CuInS2, (010) film, about 8 Å thick (on the ordered crystal's own axes), with O for the outermost S | HSE06 | theoretical minimum direct band gap 1.476 eV
KBr₂ (potassium bromide) (C2/m, no. 12), (010) surface plane, 4.9 Å film | HSE06 | theoretical minimum direct band gap 3.523 eV